First-principles data

At the DFT (r2SCAN) level, scandium replacing indium in bixbyite In₂O₃ (Ia3̄, No. 206) (In site with C2 symmetry, charge state +2) shows a smallest eigenvalue of the on-site force-constant matrix of Sc of 14.5 eV/Å², a Sc self-force constant in the principal direction of intermediate stiffness of 19.0 eV/Å² and a Sc self-force constant along the stiffest principal axis of 23.3 eV/Å².